Computed values

A sheet of SiS2 (on the lattice of GeS2) was studied in revPBE+D3(BJ), where its orientationally averaged effective hole mass (harmonic average) equals 0.743 m0. Zn4SSeTe2 [Pm, monoclinic] was studied in PBE+D3(BJ), where its orientationally averaged effective hole mass (harmonic average) equals 0.215 m0. zinc-blende BP [F-43m] was studied in PBE+SOC, where its orientationally averaged effective hole mass (harmonic average) equals 0.281 m0. Within LDA, Ga2AlBN4 [P3m1] is found to have an orientationally averaged effective hole mass (harmonic average) of 0.614 m0. Li2CuW2O8 [P-1, triclinic] (+1.5% uniaxial deformation along [100]) was studied in PBE (remark: doubtful), where its orientationally averaged effective hole mass (harmonic average) equals 1.621 m0. HfSi5C6 [P3m1] was studied in GFN1-xTB (tight binding), where its orientationally averaged effective hole mass (harmonic average) equals 1.946 m0, its Hill-averaged shear modulus G_H equals 43.17 GPa, its modulus of elasticity (Hill average) equals 119.7 GPa, its c11 equals 342.6 GPa and its c12 equals 108.8 GPa. Pb2SnTiO6 [P21/c, monoclinic] ((001)-plane biaxial strain: +3%) was studied in LDA, where its orientationally averaged effective hole mass (harmonic average) equals 0.855 m0. Within MS2, Pb2SnGeF8 [P4mm, tetragonal] is found to have an orientationally averaged effective hole mass (harmonic average) of 2.507 m0.